DFT results

## Sr4PtAs2 (I-42d), temperature: 600, bands: hse06, carriers: electrons, doping: 19
AMSET without the carriers' screening of phonons (r2SCAN's bands fitted to HSE06's, with spin-orbit coupling) results
Seebeck coefficient with 10¹⁹ electrons per cm³ at 600 K by AMSET: -500 μV/K
peak power factor with electrons at 600 K by AMSET: 11.9 μW/(cm K²)
peak power factor with electrons at 600 K by AMSET along the best axis: 27.1 μW/(cm K²)
ratio of the best axis's peak power factor with electrons at 600 K by AMSET to the worst axis's at that doping: 6.4
peak figure of merit with electrons at 600 K for an assumed lattice: 0.60

## SiAsTe (Pnna), temperature: 600, bands: hse06, carriers: electrons, doping: 19
AMSET without the carriers' screening of phonons (r2SCAN's bands fitted to HSE06's, with spin-orbit coupling) results
Seebeck coefficient with 10¹⁹ electrons per cm³ at 600 K by AMSET: -389 μV/K
peak power factor with electrons at 600 K by AMSET: 11.2 μW/(cm K²)
peak power factor with electrons at 600 K by AMSET along the best axis: 18.1 μW/(cm K²)
ratio of the best axis's peak power factor with electrons at 600 K by AMSET to the worst axis's at that doping: 3.9
peak figure of merit with electrons at 600 K for an assumed lattice: 0.53

## ZnSb2 (P4_12_12), temperature: 600, carriers: electrons, doping: 19
AMSET, without screening, in r2SCAN results
Seebeck coefficient with 10¹⁹ electrons per cm³ at 600 K by AMSET: -478 μV/K

## KSnSb (P6_3mc), temperature: 600, bands: hse06, carriers: electrons, doping: 19
AMSET without the carriers' screening of phonons (r2SCAN's bands fitted to HSE06's, with spin-orbit coupling) results
Seebeck coefficient with 10¹⁹ electrons per cm³ at 600 K by AMSET: -380 μV/K
peak power factor with electrons at 600 K by AMSET: 44.7 μW/(cm K²)
peak power factor with electrons at 600 K by AMSET along the best axis: 54.1 μW/(cm K²)
ratio of the best axis's peak power factor with electrons at 600 K by AMSET to the worst axis's at that doping: 2.1

## Ba3CaTe2S3 (P6_3/m), temperature: 600, bands: hse06, carriers: electrons, doping: 19
AMSET without the carriers' screening of phonons (r2SCAN's bands fitted to HSE06's, with spin-orbit coupling) results
Seebeck coefficient with 10¹⁹ electrons per cm³ at 600 K by AMSET: -440 μV/K
peak power factor with electrons at 600 K by AMSET: 28.6 μW/(cm K²)
peak power factor with electrons at 600 K by AMSET along the best axis: 85.8 μW/(cm K²)
ratio of the best axis's peak power factor with electrons at 600 K by AMSET to the worst axis's at that doping: 1000
peak figure of merit with electrons at 600 K for an assumed lattice: 1.07

## NaGaSb4 (Pnma), temperature: 600, bands: hse06, carriers: electrons, doping: 19
AMSET without the carriers' screening of phonons (r2SCAN's bands fitted to HSE06's, with spin-orbit coupling) results
Seebeck coefficient with 10¹⁹ electrons per cm³ at 600 K by AMSET: -345 μV/K
peak power factor with electrons at 600 K by AMSET: 28.3 μW/(cm K²)
peak power factor with electrons at 600 K by AMSET along the best axis: 41.2 μW/(cm K²)
ratio of the best axis's peak power factor with electrons at 600 K by AMSET to the worst axis's at that doping: 3.2
peak figure of merit with electrons at 600 K for an assumed lattice: 0.79

## CsAu (Fm-3m), temperature: 600, bands: hse06, carriers: electrons, doping: 19
AMSET without the carriers' screening of phonons (r2SCAN's bands fitted to HSE06's, with spin-orbit coupling) results
Seebeck coefficient with 10¹⁹ electrons per cm³ at 600 K by AMSET: -383 μV/K
peak power factor with electrons at 600 K by AMSET: 8.2 μW/(cm K²)
peak power factor with electrons at 600 K by AMSET along the best axis: 8.2 μW/(cm K²)
ratio of the best axis's peak power factor with electrons at 600 K by AMSET to the worst axis's at that doping: 1.0
peak figure of merit with electrons at 600 K for an assumed lattice: 0.37

## BaHgCdSb2 (Pnma), temperature: 600, bands: hse06, carriers: electrons, doping: 19
AMSET without the carriers' screening of phonons (r2SCAN's bands fitted to HSE06's, with spin-orbit coupling) results
Seebeck coefficient with 10¹⁹ electrons per cm³ at 600 K by AMSET: -218 μV/K
peak power factor with electrons at 600 K by AMSET: 17.0 μW/(cm K²)
peak power factor with electrons at 600 K by AMSET along the best axis: 41.8 μW/(cm K²)
ratio of the best axis's peak power factor with electrons at 600 K by AMSET to the worst axis's at that doping: 8.0
peak figure of merit with electrons at 600 K for an assumed lattice: 0.56

## LiAg3Ni2O6 (C2/m), temperature: 600, bands: hse06, carriers: electrons, doping: 19
AMSET without the carriers' screening of phonons (r2SCAN's bands fitted to HSE06's, with spin-orbit coupling) results
Seebeck coefficient with 10¹⁹ electrons per cm³ at 600 K by AMSET: -377 μV/K
peak power factor with electrons at 600 K by AMSET: 28.8 μW/(cm K²)
peak power factor with electrons at 600 K by AMSET along the best axis: 37.9 μW/(cm K²)
ratio of the best axis's peak power factor with electrons at 600 K by AMSET to the worst axis's at that doping: 2.6
peak figure of merit with electrons at 600 K for an assumed lattice: 1.01

## PbSnS2 (P2_1/m), temperature: 600, bands: hse06, carriers: electrons, doping: 19
AMSET without the carriers' screening of phonons (r2SCAN's bands fitted to HSE06's, without spin-orbit coupling) results
Seebeck coefficient with 10¹⁹ electrons per cm³ at 600 K by AMSET: -333 μV/K
peak power factor with electrons at 600 K by AMSET: 32.0 μW/(cm K²)
peak power factor with electrons at 600 K by AMSET along the best axis: 55.9 μW/(cm K²)
ratio of the best axis's peak power factor with electrons at 600 K by AMSET to the worst axis's at that doping: 2.8
peak figure of merit with electrons at 600 K for an assumed lattice: 0.66

## actinium phosphide (AcP) (Fm-3m), temperature: 600, bands: hse06, carriers: electrons, doping: 19
AMSET without the carriers' screening of phonons (r2SCAN's bands fitted to HSE06's, with spin-orbit coupling) results
Seebeck coefficient with 10¹⁹ electrons per cm³ at 600 K by AMSET: -298 μV/K
peak power factor with electrons at 600 K by AMSET: 17.9 μW/(cm K²)
peak power factor with electrons at 600 K by AMSET along the best axis: 17.9 μW/(cm K²)
ratio of the best axis's peak power factor with electrons at 600 K by AMSET to the worst axis's at that doping: 1.0
peak figure of merit with electrons at 600 K for an assumed lattice: 0.65

## thallium indium disulfide (TlInS2) (R-3m), temperature: 600, bands: hse06, carriers: electrons, doping: 19
AMSET without the carriers' screening of phonons (r2SCAN's bands fitted to HSE06's, with spin-orbit coupling) results
Seebeck coefficient with 10¹⁹ electrons per cm³ at 600 K by AMSET: -385 μV/K
peak power factor with electrons at 600 K by AMSET: 15.0 μW/(cm K²)
peak power factor with electrons at 600 K by AMSET along the best axis: 20.0 μW/(cm K²)
ratio of the best axis's peak power factor with electrons at 600 K by AMSET to the worst axis's at that doping: 1.6
peak figure of merit with electrons at 600 K for an assumed lattice: 0.60

## PbPtSe3 (Pnma), temperature: 600, bands: hse06, carriers: electrons, doping: 19
AMSET without the carriers' screening of phonons (r2SCAN's bands fitted to HSE06's, with spin-orbit coupling) results
Seebeck coefficient with 10¹⁹ electrons per cm³ at 600 K by AMSET: -404 μV/K
peak power factor with electrons at 600 K by AMSET: 30.8 μW/(cm K²)
peak power factor with electrons at 600 K by AMSET along the best axis: 44.5 μW/(cm K²)
ratio of the best axis's peak power factor with electrons at 600 K by AMSET to the worst axis's at that doping: 2.1
peak figure of merit with electrons at 600 K for an assumed lattice: 1.10

## O1-NiO2 (P-3m1), temperature: 600, bands: hse06, carriers: electrons, doping: 19
AMSET without the carriers' screening of phonons (r2SCAN's bands fitted to HSE06's, with spin-orbit coupling) results
Seebeck coefficient with 10¹⁹ electrons per cm³ at 600 K by AMSET: -516 μV/K
peak power factor with electrons at 600 K by AMSET: 38.0 μW/(cm K²)
peak power factor with electrons at 600 K by AMSET along the best axis: 46.9 μW/(cm K²)
ratio of the best axis's peak power factor with electrons at 600 K by AMSET to the worst axis's at that doping: 2.3
peak figure of merit with electrons at 600 K for an assumed lattice: 1.38

## CuGaGeTe4 (I-4), temperature: 600, bands: hse06, carriers: electrons, doping: 19
AMSET without the carriers' screening of phonons (r2SCAN's bands fitted to HSE06's, with spin-orbit coupling) results
Seebeck coefficient with 10¹⁹ electrons per cm³ at 600 K by AMSET: -336 μV/K
peak power factor with electrons at 600 K by AMSET: 19.8 μW/(cm K²)
peak power factor with electrons at 600 K by AMSET along the best axis: 22.8 μW/(cm K²)
ratio of the best axis's peak power factor with electrons at 600 K by AMSET to the worst axis's at that doping: 1.7
peak figure of merit with electrons at 600 K for an assumed lattice: 0.74

## Ag2ZnSiTe4 (Pc), temperature: 600, bands: hse06, carriers: electrons, doping: 19
AMSET without the carriers' screening of phonons (r2SCAN's bands fitted to HSE06's, with spin-orbit coupling) results
Seebeck coefficient with 10¹⁹ electrons per cm³ at 600 K by AMSET: -210 μV/K
peak power factor with electrons at 600 K by AMSET: 6.6 μW/(cm K²)
peak power factor with electrons at 600 K by AMSET along the best axis: 8.4 μW/(cm K²)
ratio of the best axis's peak power factor with electrons at 600 K by AMSET to the worst axis's at that doping: 2.7
peak figure of merit with electrons at 600 K for an assumed lattice: 0.32